| formula | case | method | remark | ¹¹⁵In nuclear quadrupole coupling constant (C_Q) [MHz] |
|---|---|---|---|---|
| indium gallium oxide (amorphous, 3 In per 1 Ga) | In atom (bonded to 5 O; 3.41 Å from the defect) at an O vacancy (charge 0; the missing O was bonded to 2 In and 1 Ga; nearest metals In at 1.9 Å, In at 2.1 Å, Ga at 2.1 Å, In at 3.4 Å and In at 3.5 Å) | LAK on r2SCAN geometries | such values missed their lab check, which had only other elements; a learned potential made the glass; it may ionize in a larger cell | 143 |